Computed values

r2SCAN predicts that α-In2Se3-like monolayer Al2O3 (relaxed from a polar start, fourfold metal below and sixfold above) (remark: not checked against measurements; another form is lower than the polar one; the conduction edge is a shallow state that may depend on the vacuum's width) has an energy of the conduction band bottom with the top-side vacuum level set to zero of -5.873 eV.